Nb2GeC MAX phase (P6_3/mmc) / GGA-PBEsol / phonon-limited resistivity at 300 K along the best direction: 17.61 μΩ cm / ratio of the highest to the lowest resistivity by direction: 1.11 / resistivity at 300 K of a square wire 8 nm wide: 34.6 μΩ cm
CaTc2Si2 (I4/mmm) / GGA-PBEsol / phonon-limited resistivity at 300 K along the best direction: 52.61 μΩ cm / ratio of the highest to the lowest resistivity by direction: 8.84 / phonon-limited resistivity at 77 K by Ziman's formula: 15.03 μΩ cm / rise of the phonon-limited resistivity with temperature at 300 K: 0.35 % per K / Drude lifetime of the electrons at 300 K: 3.8 fs / plasma energy in PBEsol: 4.16 eV
Ni3CdInS2 (R-3m) / GGA-PBEsol / phonon-limited resistivity at 300 K along the best direction: 19.24 μΩ cm / ratio of the highest to the lowest resistivity by direction: 1.57 / phonon-limited resistivity at 77 K by Ziman's formula: 3.41 μΩ cm / rise of the phonon-limited resistivity with temperature at 300 K: 0.37 % per K / Drude lifetime of the electrons at 300 K: 18.9 fs / plasma energy in PBEsol: 3.44 eV
LiIr (P63/mmc) / r²SCAN / phonon-limited resistivity at 300 K along the best direction: 7.15 μΩ cm / ratio of the highest to the lowest resistivity by direction: 513.40 / phonon-limited resistivity at 77 K by Ziman's formula in r2SCAN: 1.87 μΩ cm / rise of the phonon-limited resistivity with temperature at 300 K in r2SCAN: 0.354 % per K / Drude lifetime of the electrons at 300 K in r2SCAN: 8.7 fs / plasma energy in r2SCAN: 7.23 eV